Computed values

Calculations on O8 Si2 Ta1 Y1 (I-4m2, #119) with MACE-MPA-0 (machine-learned potential) yield an energy of formation of -3.11 eV/atom.

Calculations on a neutral Cl(P) center in Cd2 Cl1 P1 (R3m, #160) (supercell of 28 atoms) with PBEsol yield a mean outward shift of the defect site's first shell of neighbours of -0.032 Å and a largest shift of a host atom of 0.558 Å.